{"compound": "dissociative electron attachment to gas-phase Si2F6 yielding F⁻ and SiF3SiF2", "system": "parent molecule: hexafluorodisilane", "method": "CCSD(T)//ωB97X-D3(BJ)", "remark": "not checked against measurements", "thermochemical threshold energy at 0 K [eV]": 3.56}
{"compound": "appearance of Br⁺ from gaseous ZrClBr under electron impact (co-products: ZrCl + 2 e⁻)", "method": "PBE0-D3(BJ)//ωB97X-D3(BJ)", "remark": "not checked against measurements; a ground state's spin is unsure", "thermochemical threshold energy at 0 K [eV]": 16.37}
{"compound": "gas-phase dissociative ionization e⁻ + LaH(OMe)2 → La(OMe)2 + H⁺ + 2 e⁻", "method": "PBE0-D3(BJ)//ωB97X-D3(BJ)", "remark": "not checked against measurements", "thermochemical threshold energy at 0 K [eV]": 16.28}
{"compound": "gas-phase dissociative ionization e⁻ + Ge(OH)(Me-amd) → Ge(OH)⁺ + Me-amd + 2 e⁻", "system": "Me-amd: N,N'-dimethylacetamidinato", "method": "PBE0-D3(BJ)//ωB97X-D3(BJ)", "remark": "not checked against measurements", "thermochemical threshold energy at 0 K [eV]": 10.52}
{"compound": "e + BF2Cl → F + BFCl+ + 2e (dissociative ionization, gas phase)", "method": "CCSD(T)//ωB97X-D3(BJ)", "remark": "not checked against measurements", "thermochemical threshold energy at 0 K [eV]": 15.09}
{"compound": "gas-phase DEA reaction AsHF2 + e⁻ → AsF2⁻ + H", "method": "B2GP-PLYP-D3(BJ)//ωB97X-D3(BJ)", "remark": "not checked against measurements", "thermochemical threshold energy at 0 K [eV]": 1.68}
{"compound": "the gas-phase dissociative ionization e⁻ + Co(CO)2(NO)(NCMe) → Co(CO)(NO)(NCMe) + CO⁺ + 2 e⁻", "system": "NCMe: acetonitrile", "method": "PBE0-D3(BJ)//ωB97X-D3(BJ)", "remark": "not checked against measurements", "thermochemical threshold energy at 0 K [eV]": 15.25}
{"compound": "the gas-phase ion-pair formation e⁻ + SnH2(OH)2 → SnH(OH)2⁺ + H⁻ + e⁻", "method": "r2SCAN-D4//ωB97X-D3(BJ)", "remark": "not checked against measurements", "thermochemical threshold energy at 0 K [eV]": 9.98}
{"compound": "the gas-phase dissociative electron attachment e⁻ + MgI(OH) → MgI + OH⁻", "method": "r2SCAN-D4//ωB97X-D3(BJ)", "remark": "not checked against measurements", "thermochemical threshold energy at 0 K [eV]": 2.81}
{"compound": "e + Nb(O)H → O + NbH+ + 2e (dissociative ionization, gas phase)", "method": "r2SCAN-D4//ωB97X-D3(BJ)", "remark": "not checked against measurements", "thermochemical threshold energy at 0 K [eV]": 14.86}
{"compound": "the gas-phase dissociative ionization e⁻ + NbF5(OH2) → NbF5⁺ + H2O + 2 e⁻", "method": "ωB97M-V//ωB97X-D3(BJ)", "remark": "not checked against measurements", "thermochemical threshold energy at 0 K [eV]": 14.03}
{"compound": "e + PHBr2 → H + PBr2+ + 2e (dissociative ionization, gas phase)", "method": "CCSD(T)//ωB97X-D3(BJ)", "remark": "not checked against measurements", "thermochemical threshold energy at 0 K [eV]": 11.47}
{"compound": "dissociative electron capture by FeCl yielding Fe⁻ + Cl in the gas phase", "method": "ωB97M-V//ωB97X-D3(BJ)", "remark": "not checked against measurements; a ground state's spin is unsure", "thermochemical threshold energy at 0 K [eV]": 3.23}
{"compound": "EI fragmentation pathway CoCl + e⁻ → Co⁺ + Cl + 2e⁻ (gas phase)", "method": "B2GP-PLYP-D3(BJ)//ωB97X-D3(BJ)", "remark": "not checked against measurements; the double hybrid and the other functionals disagree; spin-contaminated; an electronic state is unsure", "thermochemical threshold energy at 0 K [eV]": 10.66}
{"compound": "Nb(SH)3⁺ + SH + 2e⁻ channel in electron ionization of gas-phase Nb(SH)4", "method": "ωB97M-V//ωB97X-D3(BJ)", "remark": "not checked against measurements", "thermochemical threshold energy at 0 K [eV]": 10.85}
{"compound": "gas-phase dissociative ionization e⁻ + AlMe2(OMe) → AlMe2⁺ + OCH3 + 2 e⁻", "method": "r2SCAN-D4//ωB97X-D3(BJ)", "remark": "not checked against measurements", "thermochemical threshold energy at 0 K [eV]": 10.98}